{"compound": "single W atom inserted into an amorphous SiN:H network with 20 at.% H", "system": "charge +4, Fermi level at mid-gap, mean over cells' lowest sites", "method": "r2SCAN+rVV10 on r2SCAN geometries", "remark": "not checked against measurements; the glass is a bond-switching model; the guest binds to a flaw of the glass in some cells", "solution energy (against bulk W) [eV]": 8.60, "solution energy (against a free W atom) [eV]": 0.25}